Calculated properties

Task: estimate the PBEsol result for BaSrZrTiO6 (space group I-4) (remark: doubtful).
Answer: hole mass (harmonic mean over directions) 1.413 m_e

Q: What does PBE give for K2AgNbS4 (potassium silver niobium sulfide) (space group Fddd)?
A: The hole mass (harmonic mean over directions) is 1.494 m_e.

Task: estimate the PBEsol result for Li4TaBiV2O12 (space group R3).
Answer: hole mass (harmonic mean over directions) 1.609 m_e, shear modulus (Hill average) 52.42 GPa, Young's modulus (Hill average) 134.9 GPa, elastic constant C11 185.2 GPa, elastic constant C12 62.75 GPa and elastic constant C13 59.39 GPa

Q: What does r2SCAN+D4 give for BiSbTe3 (space group P2/m) (remark: doubtful: the gap is so narrow that the bands may be inverted)?
A: The hole mass (harmonic mean over directions) is 0.035 m_e.
As measured, BiSbTe3 (R-3m) has a hole mass of 0.14 m_e (single crystal, cyclotron mass, p-type metallic sample, Shubnikov-de Haas oscillations).

Q: What does SCAN give for Y2TaNbO8 (yttrium tantalum niobium oxide) (space group P2)?
A: The hole mass (harmonic mean over directions) is 1.808 m_e.

Q: What does PBE+U give for Li4ZrTiO6 (lithium zirconium titanium oxide) (space group C2) (remark: doubtful)?
A: The hole mass (harmonic mean over directions) is 1.401 m_e.

Task: estimate the LDA result for ordered Mg0.2Zn0.8Se (space group Cm).
Answer: hole mass (harmonic mean over directions) 0.256 m_e

Task: estimate the PBEsol result for NaYSeS (space group Cm).
Answer: hole mass (harmonic mean over directions) 0.500 m_e, shear modulus (Hill average) 28.79 GPa, Young's modulus (Hill average) 70.98 GPa, highest zone-centre vibration of the computed cell 255.2 cm⁻¹, energy of mixing from NaYS2 and NaYSe2 in the R-3m structure 5.172 meV/atom and Poisson's ratio (Hill average) 0.233